Computed values

r²SCAN gives a single germanium vacancy near the boundary between SiO2 and (001) Si0.5Ge0.5 pseudomorphically strained to silicon (in the Si0.5Ge0.5, 4.9 Å away from interface 2, site bonded to 2 germanium and 2 silicon atoms) (remark: one site in one model; one charge is only metastable; a nearby site is lower; a lower state of another sort isn't counted; the defect moves or rebonds away from this site; the same calculation in HSE06 missed its lab check) a trap energy ET − EV for the -2/-3 transition, with respect to the Si0.5Ge0.5 valence band of 0.94 eV.

r²SCAN predicts that the H_i–In_Hf center in monoclinic HfO2 (energetically preferred configuration in each charge state) (remark: the pair may not be bound; not checked against measurements) has a relaxation volume for q = -2, EF at the VBM of 9.6 Å3, an Ω_rel for q = -2 with EF at the conduction-band minimum of 7.9 Å3, a ∂E^f/∂ε_biax, (001) plane, tensile ε > 0, q = -2, EF = VBM of -168 meV/% and a strain sensitivity of the charged-state formation energy at the VBM, q = -2, uniaxial tensile stress along [100], signed per unit tensile strain of -164 meV/%.

r2SCAN+rVV10 with HSE06 band edges gives interstitial Au in cristobalite-like GeSe2 (I-42d) (remark: a lower state may be missing; a further charge may be stable) a most positive stable charge state of 1 e and a lowest thermodynamically stable charge state of 0.00 e.

optB86b-vdW on r2SCAN geometries predicts that the Au_C defect in CTa2 (P-3m1) (remark: not checked against measurements) has a heat of solution of gold (references: bulk Au, diamond-phase carbon) of 7.95 eV.

rev-vdW-DF2//r2SCAN+rVV10 gives ZrCl4 adsorbed on the bare a-Al2O3 surface (a = amorphous) (not dissociated, surface concentration 0.90E14 cm-2) (remark: not checked against measurements; one small patch, and a learned potential made the glass; at best metastable, as a reacted form is lower in r2SCAN+rVV10) an electronic adsorption energy ΔE_ads, exothermic negative of -2.76 eV.

HSE06 predicts that the Fe_Ga–C_O center in monoclinic Ga2O3 (charge +1, spin 2, on the Ga site with 6 O at a mean 2.00 Å and the O site with 3 Ga at a mean 1.87 Å, about Cs symmetry, nucleus: Fe with 5 O at 1.93 to 2.10 Å and 1 C at 2.09 Å, part of the defect and with the most spin) (remark: transition-metal guests' couplings missed their lab check; may be spin-contaminated; the orbital term is left out, and may be large) has a ⁵⁷Fe Fermi contact coupling of -27.8 MHz and a ⁵⁷Fe dipolar hyperfine parameter A_dip (A∥ = A_iso + 2A_dip) of -2.51 MHz.

RPBE on r2SCAN geometries gives Ag migration by the vacancy mechanism in MoC (P-6m2) (on C's site, paired with a vacancy of C, rich limits set by the pure elements or spontaneous vacancies, ignoring other compounds) (remark: the same calculation in r2SCAN missed its lab check; an upper bound; diffusion in real samples may be far faster) a diffusion activation energy at the equilibrium vacancy concentration under Mo-rich conditions of 3.47 eV and a diffusion activation energy at the equilibrium vacancy concentration under C-rich conditions of 3.83 eV.

RPBE on r2SCAN geometries predicts that Fe migration by the vacancy mechanism in NbN (P-6m2) (on N's site, paired with a vacancy of N) (remark: not checked against measurements) has an Eb(solute–vacancy), with Eb > 0 for attraction of 1.96 eV.

LC-ωPBE-D3(BJ)/SMD//B3LYP-D4 gives aqueous-phase In–As bond scission in the InAs cluster model In(OH)2(H2O)-AsH2 by CH3COOH (microsolvated by 3 extra waters, 1 mol/L etchant, metal binds the entering ligand first) (remark: this method missed its lab check; includes the metal's uptake of water; the metal may hold too few waters) a G_rel of the reactant complex (RC) at 25 °C, with the infinitely separated reactants set to zero of -22.3 kJ mol⁻¹, a ΔG‡(TS1) vs. separated reactants (In–O formation, 25 °C) of -7.4 kJ mol⁻¹ and a Gibbs free energy of TS3 (In-As bond cleavage) relative to the separated reactants at 25 °C of 10.6 kJ mol⁻¹.

rev-vdW-DF2 gives an atomic Cl adsorbate on the Si termination of NiSi2(111) after preadsorption of PF3 to a surface density of 1.7 per nm² (slab cell with a surface area of 1.15 nm²) (remark: an adsorbed state may be short-lived) a q_ads (Bader) of -0.73 e, a Δφ on adsorption of 0.19 eV and a highest harmonic vibrational frequency of the adsorbate of 306 cm⁻¹.

r2SCAN+rVV10 gives the band of the torsion of CH3 bonded to N (mixed with the skeletal bend at Ir bonded to 9 Ir and N; skeletal bend at N bonded to two C and two Ir; one mode per cell) at the reacting site after the step SiMe3* → SiMe2* + Me* (earlier: SiMe3(NMe2) dissociates at its bond to NMe2) on bare Ir(111) (1.0 nm² cell) (remark: not checked against measurements; the product may have lower forms) a surface-normal component of the infrared intensity per cell of 0.0 km/mol.

rev-vdW-DF2//r2SCAN+rVV10 predicts that the etch step (*Ge)2GeF2 + HCl(g) → (*Ge)GeClF2 + *GeH (HCl breaking the Ge-Ge back bond; once the site has reacted with 1 HF) on H-Ge(111) surface with each top Ge atom singly terminated (A_cell = 1.25 nm²) (remark: not checked against measurements) has an E_ads = E(surface + reactant) − E(surface) − E(reactant) of -0.30 eV and an E(product) − E(separated reactants) of -0.11 eV.

LAK on r2SCAN geometries predicts that an O atom (bonded to 1 Ga and 3 Zn; 3.00 Å from the defect) at interstitial H (charge -1; as a hydroxyl; nearest metals Zn at 2.3 Å, Zn at 2.5 Å, Zn at 2.5 Å, Zn at 2.6 Å and Zn at 2.9 Å) in amorphous In-Ga-Zn-O (In:Ga:Zn = 1:1:4) (remark: such values missed their lab check; a learned potential made the glass; metals trap two of the electrons, and in HSE06 such forms are almost never as stable as charge +1; includes a lasting rearrangement of the glass) has a C_Q(¹⁷O) of 2.76 MHz.

r2SCAN+rVV10 on rescaled rev-vdW-DF2 geometries gives a single substitutional C impurity in the surface plane of Ti(0001) (C does not stay on-site when relaxed) (remark: the same calculation in rev-vdW-DF2 missed its lab check on pure metals; magnetic, but relaxed without spin) a substitution energy of C for Ti (C referenced to gas-phase CH4 minus 2 H2, Ti to solid Ti) of 0.74 eV.

r2SCAN+rVV10 predicts that a slab model of the orthorhombic Pca21 Hf0.5Zr0.5O2 (100) surface (free-standing, 6 cation layers) (2 NH3 adsorbed for every 26 Å² of each face, alternately stacked Hf and Zr planes, polar direction parallel to c) (remark: not checked against measurements; sensitive to the arrangement of H; the k-mesh can miss a band edge) has an EA (bulk band edge, negative polar face) of -0.03 eV.

HSE06 ΔSCF on r2SCAN+rVV10 geometries gives an O atom (in HO4Ru; bonded to Ru, and to 2 Si of the surface) of reacted RuO4 (split into HO3Ru (with H from the slab, on Si) and O (on Si)) on Si(110), with one H on each top Si atom (coverage 0.80 per nm²) (remark: not checked against measurements; other products may be lower) a chemical shift ΔEb of the oxygen 1s binding energy relative to oxygen bonded to ruthenium in RuO4 vapour of -3.64 eV.

PBEsol ΔSCF on r2SCAN+rVV10 geometries predicts that a surface Si atom (bonded to H and 3 N; 0.2 Å below the adsorbate-free surface's top heavy atom) beside reacted H2 (split into H (on N) and H (on Si)) on beta-Si3N4 (0001) (clean surface) (0.67 nm⁻² coverage) (remark: its lab check passed, but had no case like this; the surface is metastable, as it has a lower form; other products may be lower) has a Si 2p3/2 BE (vs. E_vac of the adsorbate-free surface, one-point calibration to experiment) of 106.04 eV and a Si 2p3/2 relative binding energy (substrate line set to zero) of -0.69 eV.

HSE06 predicts that the Hg_Ga defect in wurtzite GaN (charge 0, spin 1/2, about Cs symmetry, nucleus: Ga with 4 N at 1.94 to 1.95 Å, 3.51 Å from the atom with the most spin) has a CQ(⁶⁹Ga) of 1.73 MHz, a nuclear quadrupole coupling asymmetry η of 0.78, a spin-up minus spin-down electron count in the atom's Voronoi cell of -0.002 electrons, a Ns↑ − Ns↓ in the atom's PAW sphere of -0.001 electrons, a spin-up minus spin-down p occupation in the atom's PAW sphere of -0.001 electrons and an integrated d spin density inside the atomic PAW sphere of 0.001 electrons.

r²SCAN predicts that an O atom (bonded to 1 Ga and 3 Zn; 3.76 Å from the defect) at interstitial H (charge +1; as a hydroxyl; nearest metals Ga at 2.3 Å, Zn at 2.4 Å, Zn at 2.5 Å, Zn at 2.5 Å and Ga at 2.9 Å) in InGaZnO4 (amorphous, low density, 5.53 g/cm³) (remark: such values missed their lab check; a learned potential made the glass) has a C_Q(¹⁷O) of 2.44 MHz and an asymmetry parameter of the nuclear quadrupole interaction of 0.58.

r²SCAN predicts that interstitial nickel diffusion in hexagonal GeO2 (path: the lowest for long-range travel along one line, charge +2) (remark: not checked against measurements) has a migration energy of 0.14 eV.

ωB97X-D3(BJ) gives the Mo(CH2CHCHCH2)2···H2O precursor complex on the gas-phase oxidative-addition pathway to MoH(CH2CHCHCH2)2(OH) (in the S = 1 spin state) a S − ΣS(free reactants) at 298 K, 1 bar of -127.1 J/(mol K), a Σq_Hirshfeld (atoms of reactant 1) of -0.19 e and a sum of atomic spin populations over the first reactant of 1.97.

RPBE//rev-vdW-DF2 predicts that Al(CH3O)I2 adsorbed on Al-terminated D023-ZrAl3(110) (remark: the same calculation in rev-vdW-DF2 missed its lab check) has an adsorbate binding energy (negative = attractive) of -1.94 eV and a ΔEf (vs. Al(s), CH4(g), H2O(g), HI(g), H2(g)) of -3.08 eV.

rev-vdW-DF2 gives surface-bound CH3CH(CH3)NH2 on aluminum-terminated NiAl(100) a ΔZPE_ads of 0.06 eV, a q_ads (Bader) of -0.15 e, an adsorption-induced work function change at a coverage of one adsorbate per 1.0 nm² of -0.90 eV and a highest harmonic vibrational frequency of the adsorbate of 3299 cm⁻¹.

DD-r2SCAN gives the W_i defect in cubic AsGa (total magnetization (μB): 1 for q = +1, 0 for q = 0) (remark: from an extrapolated curve; such barriers missed their lab check, and real ones can be far lower) an Eb,p (classical, CC diagram, q = 0 before capture) of 1.13 eV.